Calculated properties

With rev-vdW-DF2 on r²SCAN+rVV10 geometries, we obtain for one HF molecule in glassy SiO2 (remark: not checked against measurements; a learned potential made the glass) a binding energy at the deepest site in the host (free gas as zero, negative if bound, median across 5 cells) of -0.41 eV.
With r²SCAN+rVV10, we obtain for one H2O molecule in glassy Sc2O3 (remark: not checked against measurements; a learned potential made the glass; for the intact gas, which may also react with the glass) a binding energy at the deepest site in the host (free gas as zero, negative if bound, median across 5 cells) of -0.18 eV and a median solution energy over 5 cells with zero-point correction (most favourable site in each, relative to the free gas, negative if bound) of -0.10 eV.
Calculations on one HCl molecule in amorphous SiCN:H with a hydrogen content of 39 at.% (simulation cell Si36N22C28H54) with r²SCAN+rVV10 (remark: not checked against measurements; the glass is a bond-switching model; for the intact gas, which may also react with the glass) yield a binding energy at the deepest site in the host (free gas as zero, negative if bound, median across 5 cells) of -0.47 eV and a median solution energy over 5 cells with zero-point correction (most favourable site in each, relative to the free gas, negative if bound) of -0.43 eV.
With r²SCAN+rVV10, we obtain for one NH3 molecule in organosilicate glass (SiCOH) with CH3/Si = 1/3 (Si30C10O55H30 model) (remark: not checked against measurements; the glass is a bond-switching model) a binding energy at the deepest site in the host (free gas as zero, negative if bound, median across 5 cells) of -0.45 eV and a median solution energy over 5 cells with zero-point correction (most favourable site in each, relative to the free gas, negative if bound) of -0.39 eV.
Calculations on one CH4 molecule in hydrogenated amorphous silicon carbonitride (SiCN:H) with 21% H (modelled as Si46N32C26H28) with rev-vdW-DF2 on r²SCAN+rVV10 geometries (remark: not checked against measurements; the glass is a bond-switching model; for the intact gas, which may also react with the glass; in some cells counted from a lower form of the glass) yield a binding energy at the deepest site in the host (free gas as zero, negative if bound, median across 5 cells) of -0.29 eV.
Calculations on one HCl molecule in fluorosilicate glass (SiOF) with 7% F (modelled as Si36F8O68) with PBE0-D3(BJ) on r²SCAN+rVV10 geometries (remark: not checked against measurements; the glass is a bond-switching model) yield a binding energy at the deepest site in the host (free gas as zero, negative if bound, median across 5 cells) of -0.38 eV.
Calculations on one He atom in P-doped silica glass (PSG, atomic P/Si = 1/8, Si32P4O74 supercell) with r²SCAN on r²SCAN+rVV10 geometries (remark: not checked against measurements; the glass is a bond-switching model) yield a binding energy at the deepest site in the host (free gas as zero, negative if bound, median across 5 cells) of 0.00 eV.
With PBE0-D3(BJ) on r²SCAN+rVV10 geometries, we obtain for one NH3 molecule in amorphous silicon oxycarbide with 9% C and no H (modelled as Si42C10O64) (remark: not checked against measurements; the glass is a bond-switching model; for the intact gas, which may also react with the glass) a binding energy at the deepest site in the host (free gas as zero, negative if bound, median across 5 cells) of -1.06 eV.
Calculations on one N2 molecule in a-Si:H with 10 at.% H (H12Si108 model) with r²SCAN+rVV10 (remark: not checked against measurements; a learned potential made the glass; for the intact gas, which may also react with the glass) yield a binding energy at the deepest site in the host (free gas as zero, negative if bound, median across 5 cells) of 0.05 eV and a median solution energy over 5 cells with zero-point correction (most favourable site in each, relative to the free gas, negative if bound) of 0.08 eV.
Calculations on one Ne atom in organosilicate glass (SiCOH) with CH2 as a quarter of its bridges (modelled as Si32C16O48H32) with PBE0-D3(BJ) on r²SCAN+rVV10 geometries (remark: not checked against measurements; the glass is a bond-switching model) yield a binding energy at the deepest site in the host (free gas as zero, negative if bound, median across 5 cells) of -0.06 eV.
With rev-vdW-DF2 on r²SCAN+rVV10 geometries, we obtain for one HF molecule in hydrogenated amorphous silicon carbide (SiC:H) with 42% H (modelled as Si40C44H60) (remark: not checked against measurements; the glass is a bond-switching model) a binding energy at the deepest site in the host (free gas as zero, negative if bound, median across 5 cells) of -0.40 eV.
With r²SCAN on r²SCAN+rVV10 geometries, we obtain for one NH3 molecule in organosilicate glass (SiCOH) with CH3/Si = 2/3 (Si27C18O45H54 model) (remark: not checked against measurements; the glass is a bond-switching model) a binding energy at the deepest site in the host (free gas as zero, negative if bound, median across 5 cells) of -0.21 eV.
Calculations on one NO molecule in glassy Si4O5N2 with r²SCAN+rVV10 (remark: not checked against measurements; a learned potential made the glass; the search can miss sites where the gas takes an electron or reacts; in some cells a structure isn't fully relaxed) yield a binding energy at the deepest site in the host (free gas as zero, negative if bound, median across 5 cells) of -0.34 eV and a median solution energy over 5 cells with zero-point correction (most favourable site in each, relative to the free gas, negative if bound) of -0.29 eV.
Calculations on one triplet O2 molecule in SiO2 (amorphous, Si:OH = 6:1, model formula Si36O75H6) with PBE0-D3(BJ) on r²SCAN+rVV10 geometries (remark: not checked against measurements; the glass is a bond-switching model; the search can miss sites where the gas takes an electron or reacts) yield a binding energy at the deepest site in the host (free gas as zero, negative if bound, median across 5 cells) of -0.19 eV.
With rev-vdW-DF2 on r²SCAN+rVV10 geometries, we obtain for one H2O molecule in amorphous SiOCN with 11% H (modelled as Si40O40N18C10H14) (remark: not checked against measurements; the glass is a bond-switching model; for the intact gas, which may also react with the glass) a binding energy at the deepest site in the host (free gas as zero, negative if bound, median across 5 cells) of -0.70 eV.
Calculations on one H2 molecule in amorphous Ta2O5 with r²SCAN+rVV10 (remark: not checked against measurements; a learned potential made the glass) yield a binding energy at the deepest site in the host (free gas as zero, negative if bound, median across 5 cells) of -0.10 eV and a median solution energy over 5 cells with zero-point correction (most favourable site in each, relative to the free gas, negative if bound) of -0.01 eV.